1. InGaZnO4 (amorphous, low density, 5.53 g/cm³), H atom (neighbours In at 1.81 Å (which has 4 O), In at 2.06 Å (5 O); nearest O at 2.66 and 2.74 Å) at interstitial H (charge -1; as H on metal; nearest metals In at 1.8 Å, In at 2.1 Å, Zn at 2.9 Å, In at 3.4 Å and In at 3.5 Å): DFT-r2SCAN (remark: such values missed their lab check, which had only other elements; a learned potential made the glass; usually not the lowest form at this charge) ²H quadrupole coupling constant C_Q 0.061 MHz, EFG asymmetry parameter η 0.24
2. a-SiO2 (1.4 free OH nm⁻²), etch step (*O)3Si(OH) + HF(g) + HF(g) → (*O)3SiF + HF(g) + H2O(g) (HF replacing OH, with a second HF as the proton's relay), scission of the 1.62 Å bond at the Si with starting Si-O bonds of 1.62, 1.63, 1.65 and 1.66 Å, in-plane cell area 1.45 nm²: r2SCAN+rVV10 (remark: one patch of a glass that a learned potential made; one site of one small amorphous model; the surface is metastable, as it has a lower form) change in outward dipole moment per cell after the reaction step and removal of any gaseous product, relative to the surface before the step -0.09 e Å